tetragonal (P42/nmc) Hf0.5Zr0.5O2 with Sc on 6.25% of the cation sites and compensating vacancies on 1.56% of the O sites, clamped to the polar phase's (111) plane at 0% biaxial strain, in its own lowest orientation, one quasi-random Hf15Zr15Sc2O63 cell by r2SCAN (remark: the same calculation in r2SCAN+rVV10 missed its lab check) -> mean strain-clamped static permittivity, electronic plus ionic 65.9, static εzz at fixed strain, z along the film normal and the fourfold axis at about 55° to z 78.2, smallest principal component of the clamped static dielectric tensor 19.2, intermediate principal static dielectric constant at constant strain 69.3, largest principal low-frequency dielectric constant, clamped (fixed strain) 109.4
rutile-type TiO2–SnO2 superlattice with (001) interfaces, 1 and 3 cation planes in turn, stress-free, space group Cmmm, the ideal rutile cell's axes a ≤ b, single domain at 0 K and fixed strain by PBEsol (remark: the same calculation in r2SCAN+rVV10 missed its lab check; undoped rutile TiO2 comes out much too soft) -> ⟨εs⟩ 21.8, static dielectric constant perpendicular to the layers 19.9, static dielectric constant along a 22.7, static permittivity εb 22.7, static relative permittivity along the c axis 19.9
polar orthorhombic (Pca21) Hf0.5Zr0.5O2 with Ga on 12.5% of the cation sites and compensating vacancies on 3.12% of the O sites, (001) film at 0% biaxial strain, one quasi-random Hf14Zr14Ga4O62 cell by PBEsol (remark: not checked against measurements) -> mean strain-clamped static permittivity, electronic plus ionic 25.2, κ along the surface normal of the film (static, fixed strain) 28.8, direction-averaged optical permittivity 5.15, εa at fixed strain (static, long axis) 20.8, low-frequency dielectric constant along [010], clamped cell 26.0, static dielectric tensor component ε33 at fixed strain, with 3 along the polar axis c 28.8
Ca-substituted perovskite SrZrO3 (6 Ca on Sr sites per 8 formula units), one quasi-random cell, stress-free, space group P21/m, pseudocubic axes a ≤ b ≤ c, single domain at 0 K and fixed strain by LDA (remark: the same calculation in r2SCAN+rVV10 missed its lab check) -> ⟨εs⟩ 34.5, static dielectric constant along a 44.8, static permittivity εb 31.7, static relative permittivity along the c axis 26.9
polar orthorhombic (Pca21) Hf0.5Zr0.5O2 with Ce on 3.12% of the cation sites, stress-free, one quasi-random Zr16Hf15CeO64 cell by r2SCAN+rVV10 -> mean strain-clamped static permittivity, electronic plus ionic 23.6, εa at fixed strain (static, long axis) 20.6, low-frequency dielectric constant along [010], clamped cell 25.4, static dielectric tensor component ε33 at fixed strain, with 3 along the polar axis c 24.8
polar orthorhombic (Pca21) Hf0.5Zr0.5O2 with Gd on 12.5% of the cation sites and compensating vacancies on 3.12% of the O sites, (111) film at +2% biaxial strain, one quasi-random Hf14Zr14Gd4O62 cell by PBEsol (remark: not checked against measurements; the polar phase is strongly distorted; linear only in small fields) -> mean strain-clamped static permittivity, electronic plus ionic 38.5, κ along the surface normal of the film (static, fixed strain) 35.5, εa at fixed strain (static, long axis) 25.6, low-frequency dielectric constant along [010], clamped cell 32.4, static dielectric tensor component ε33 at fixed strain, with 3 along the polar axis c 57.4
Ge:ZrO2, tetragonal P42/nmc, 3.12% cation-site substitution with 1.56% O-site vacancies that are not charge-compensated, stress-free, one quasi-random Zr31GeO63 cell by LDA (remark: the same calculation in r2SCAN+rVV10 missed its lab check) -> mean strain-clamped static permittivity, electronic plus ionic 37.6, smallest principal component of the clamped static dielectric tensor 22.3, intermediate principal static dielectric constant at constant strain 43.9, largest principal low-frequency dielectric constant, clamped (fixed strain) 46.7
ZrO2 (monoclinic, P21/c), stress-free by PBEsol -> mean strain-clamped static permittivity, electronic plus ionic 20.6, smallest principal component of the clamped static dielectric tensor 16.9, intermediate principal static dielectric constant at constant strain 21.5, largest principal low-frequency dielectric constant, clamped (fixed strain) 23.5
HfO2 in the tetragonal P42/nmc phase with 6.25% titanium substitution on the cation sublattice, clamped to the polar phase's (001) plane at -2% biaxial strain, in its own lowest orientation, one quasi-random Hf30Ti2O64 cell by r2SCAN+rVV10 (remark: this method missed its lab check; the tetragonal cell is distorted, and is tetragonal only on average) -> mean strain-clamped static permittivity, electronic plus ionic 28.4, static ε33^S/ε0 (axis 3 along both the film normal and the fourfold axis) 18.3, smallest principal component of the clamped static dielectric tensor 18.2, intermediate principal static dielectric constant at constant strain 30.2, largest principal low-frequency dielectric constant, clamped (fixed strain) 36.8
ZrO2 in the tetragonal P42/nmc phase with 3.12% lanthanum and 3.12% niobium substitution on the cation sublattice, stress-free, one quasi-random Zr30LaNbO64 cell by r2SCAN+rVV10 (remark: this method missed its lab check) -> mean strain-clamped static permittivity, electronic plus ionic 49.9, smallest principal component of the clamped static dielectric tensor 19.2, intermediate principal static dielectric constant at constant strain 61.8, largest principal low-frequency dielectric constant, clamped (fixed strain) 68.7
Ga-doped tetragonal (P42/nmc) ZrO2 with Ga on 12.5% of cation sites and compensating vacancies on 3.12% of O sites, clamped to the polar phase's (111) plane at +2% biaxial strain, in its own lowest orientation, one quasi-random Zr28Ga4O62 cell by PBEsol (remark: the same calculation in r2SCAN+rVV10 missed its lab check; the tetragonal cell is distorted, and is tetragonal only on average) -> mean strain-clamped static permittivity, electronic plus ionic 33.3, static εzz at fixed strain, z along the film normal and the fourfold axis at about 55° to z 37.6, smallest principal component of the clamped static dielectric tensor 23.1, intermediate principal static dielectric constant at constant strain 34.1, largest principal low-frequency dielectric constant, clamped (fixed strain) 42.6
monoclinic (P21/c) ZrO2 with La on 6.25% of the cation sites, Ge on 3.12% of the cation sites and compensating vacancies on 1.56% of the O sites, stress-free, one quasi-random Zr29La2GeO63 cell by LDA -> mean strain-clamped static permittivity, electronic plus ionic 20.0, smallest principal component of the clamped static dielectric tensor 16.6, intermediate principal static dielectric constant at constant strain 20.8, largest principal low-frequency dielectric constant, clamped (fixed strain) 22.5
polar orthorhombic (Pca21) HfO2 with Al on 6.25% of the cation sites, Ti on 3.12% of the cation sites and compensating vacancies on 1.56% of the O sites, stress-free, one quasi-random Hf29Al2TiO63 cell by r2SCAN -> mean strain-clamped static permittivity, electronic plus ionic 25.0, εa at fixed strain (static, long axis) 19.5, low-frequency dielectric constant along [010], clamped cell 25.9, static dielectric tensor component ε33 at fixed strain, with 3 along the polar axis c 29.7
rutile-type TiO2–ZrO2 superlattice with (101) interfaces, 1 and 1 cation planes in turn, stress-free, space group Pc, the ideal rutile cell's axes, single domain at 0 K and fixed strain by PBEsol (remark: the same calculation in r2SCAN+rVV10 missed its lab check; the cell is polar, so this may be a frozen ferroelectric's response; undoped rutile TiO2 comes out much too soft) -> ⟨εs⟩ 51.3, static dielectric constant perpendicular to the layers 66.7, static dielectric constant along a 46.6, static permittivity εb 48.5, static relative permittivity along the c axis 58.7
Zr-substituted perovskite SrTiO3 (1 Zr on Ti sites per 4 formula units), (001) film clamped to the lattice of SrMoO3, space group P1, pseudocubic axes a ≤ b, single domain at 0 K and fixed strain by LDA (remark: the same calculation in r2SCAN+rVV10 missed its lab check; for one orientation of the dopants; the cell is polar, so this may be a frozen ferroelectric's response; omits the quantum motion that keeps real SrTiO3 non-polar) -> ⟨εs⟩ 79.8, zero-frequency dielectric constant for E ⊥ film plane 58.1, static dielectric constant along a 83.2, static permittivity εb 98.0, static relative permittivity along the c axis 58.1
Sm-doped tetragonal (P42/nmc) ZrO2 with Sm on 18.8% of cation sites and compensating vacancies on 4.69% of O sites, stress-free, one quasi-random Zr26Sm6O61 cell by r2SCAN (remark: the same calculation in r2SCAN+rVV10 missed its lab check; the tetragonal cell is distorted, and is tetragonal only on average; the cell is held, and may deform if free; nearer to cubic than to tetragonal) -> mean strain-clamped static permittivity, electronic plus ionic 35.2, smallest principal component of the clamped static dielectric tensor 30.5, intermediate principal static dielectric constant at constant strain 35.8, largest principal low-frequency dielectric constant, clamped (fixed strain) 39.2
monoclinic (P21/c) HfO2 with Ca on 3.12% of the cation sites and compensating vacancies on 1.56% of the O sites, stress-free, one quasi-random Hf31CaO63 cell by PBEsol -> mean strain-clamped static permittivity, electronic plus ionic 18.0, smallest principal component of the clamped static dielectric tensor 15.0, intermediate principal static dielectric constant at constant strain 18.8, largest principal low-frequency dielectric constant, clamped (fixed strain) 20.3
Hf0.5Zr0.5O2 in the tetragonal P42/nmc phase with 6.25% silicon substitution on the cation sublattice, clamped to the polar phase's (001) plane at -1% biaxial strain, in its own lowest orientation, one quasi-random Hf15Zr15Si2O64 cell by LDA (remark: the same calculation in r2SCAN+rVV10 missed its lab check; the tetragonal cell is distorted, and is tetragonal only on average) -> mean strain-clamped static permittivity, electronic plus ionic 42.2, clamped out-of-plane static dielectric constant with the c axis lying in the film plane 45.4, smallest principal component of the clamped static dielectric tensor 19.0, intermediate principal static dielectric constant at constant strain 33.7, largest principal low-frequency dielectric constant, clamped (fixed strain) 73.8
vacancy-compensated Sr-doped ZrO2 (monoclinic, P21/c) with 3.12% Sr on cation sites and 1.56% vacancies on O sites, stress-free, one quasi-random Zr31SrO63 cell by r2SCAN+rVV10 -> mean strain-clamped static permittivity, electronic plus ionic 19.9, smallest principal component of the clamped static dielectric tensor 16.4, intermediate principal static dielectric constant at constant strain 21.0, largest principal low-frequency dielectric constant, clamped (fixed strain) 22.2
Mg/W co-substituted Hf0.5Zr0.5O2 (monoclinic, P21/c) with cation fractions of 3.12% and 3.12%, respectively, stress-free, one quasi-random Hf15Zr15MgWO64 cell by r2SCAN -> mean strain-clamped static permittivity, electronic plus ionic 19.4, smallest principal component of the clamped static dielectric tensor 15.9, intermediate principal static dielectric constant at constant strain 20.2, largest principal low-frequency dielectric constant, clamped (fixed strain) 22.1
Hf0.5Zr0.5O2 (monoclinic, P21/c), clamped to the polar phase's (101) plane at +2% biaxial strain, in its own lowest orientation, one quasi-random Hf16Zr16O64 cell by PBEsol (remark: not checked against measurements) -> mean strain-clamped static permittivity, electronic plus ionic 19.7, static permittivity normal to the film (at fixed strain, with its long axis at about 45° to the film's normal, its twofold axis in the film's plane and the normal within its obtuse angle) 21.6, direction-averaged optical permittivity 5.29, smallest principal component of the clamped static dielectric tensor 17.0, intermediate principal static dielectric constant at constant strain 19.6, largest principal low-frequency dielectric constant, clamped (fixed strain) 22.4
monoclinic (P21/c) HfO2 with Mn on 3.12% of the cation sites and compensating vacancies on 1.56% of the O sites, stress-free, one quasi-random Hf31MnO63 cell by LDA -> mean strain-clamped static permittivity, electronic plus ionic 17.3, smallest principal component of the clamped static dielectric tensor 14.4, intermediate principal static dielectric constant at constant strain 18.0, largest principal low-frequency dielectric constant, clamped (fixed strain) 19.5
charge-compensated Gd/Ge co-doped polar orthorhombic ZrO2 (Pca2_1) with Gd on 6.25% and Ge on 3.12% of cation sites and vacancies on 1.56% of O sites, stress-free, one quasi-random Zr29Gd2GeO63 cell by r2SCAN+rVV10 -> mean strain-clamped static permittivity, electronic plus ionic 27.3, εa at fixed strain (static, long axis) 21.8, low-frequency dielectric constant along [010], clamped cell 28.0, static dielectric tensor component ε33 at fixed strain, with 3 along the polar axis c 32.2
vacancy-compensated Pb-doped Hf0.5Zr0.5O2 (monoclinic, P21/c) with 6.25% Pb on cation sites and 3.12% vacancies on O sites, stress-free, one quasi-random Hf15Zr15Pb2O62 cell by HSE06 -> mean strain-clamped static permittivity, electronic plus ionic 19.5, smallest principal component of the clamped static dielectric tensor 16.8, intermediate principal static dielectric constant at constant strain 20.7, largest principal low-frequency dielectric constant, clamped (fixed strain) 21.0